## AlRu (Pm-3m), on the lattice of HfRu
PW91 results
density of states within about 0.2 eV of the Fermi level: 1.117 states/eV per atom
mean Fermi velocity: 4.172 10⁵ m/s
shear modulus (Hill average): 44.66 GPa
Young's modulus (Hill average): 106.5 GPa
elastic constant C11: 113.0 GPa
elastic constant C12: 30.10 GPa
observed: unstrained AlRu (B2, Pm-3m): Young's modulus = 267 GPa

## ReO2 (P42/mnm)
PW91 results
density of states within about 0.2 eV of the Fermi level: 0.637 states/eV per atom

## SrScIr₄ (F-43m)
DFT (PBE) results
density of states within about 0.2 eV of the Fermi level: 0.881 states/eV per atom

## TaNbMo₂P₄ (P3m1), [1-100]–[0001] shear strain: +1.8%
DFT (PBEsol) results
density of states within about 0.2 eV of the Fermi level: 0.436 states/eV per atom
energy relative to the unstrained cell: 2.948 meV/atom
shear stress: 3.493 GPa

## Mo₃CrN₄ (P-3m1)
DFT (PBE) results
density of states within about 0.2 eV of the Fermi level: 0.573 states/eV per atom

## TaWS2Se2, sheet, -1.6% uniaxial strain in its plane, at right angles to a shortest lattice vector
PBE+SOC results
density of states within about 0.2 eV of the Fermi level: 0.480 states/eV per atom

## CrNiAs (P-62m), (0001) plane strained biaxially by -2.4%
DFT (PBE) results
remark: doubtful
density of states within about 0.2 eV of the Fermi level: 0.526 states/eV per atom
energy relative to the unstrained cell: 10.23 meV/atom

## Ga₂SbCl (P-6m2), at 1 gigapascals
rev-vdW-DF2 results
density of states within about 0.2 eV of the Fermi level: 0.275 states/eV per atom

## VW3 (Cmmm), -0.5% biaxial strain in the (001) plane
WC results
density of states within about 0.2 eV of the Fermi level: 0.468 states/eV per atom

## Ru₂AlNi (P2/m), at 5 gigapascals
DFT (r2SCAN) results
density of states within about 0.2 eV of the Fermi level: 1.036 states/eV per atom
mean Fermi velocity: 2.985 10⁵ m/s

## ScSbSeTe₂ (R3m)
PBE+D3(BJ) results
remark: doubtful
density of states within about 0.2 eV of the Fermi level: 0.021 states/eV per atom

## CaMnS₃ (P6₃mc), in the SrMnS₃ lattice
DFT-LDA results
remark: doubtful
density of states within about 0.2 eV of the Fermi level: 0.195 states/eV per atom
spin polarisation near the Fermi level: -23.82 %